Calculated properties

PW91 run on monoclinic AlBN2 in Cm, biaxially strained by -1% in the (001) plane (remark: doubtful) finished: directionally averaged hole effective mass (harmonic mean) = 0.942 m_e
GGA-PBE run on hexagonal silica in P6222, [0001] axis strained uniaxially by +1% (remark: doubtful) finished: directionally averaged hole effective mass (harmonic mean) = 2.698 m_e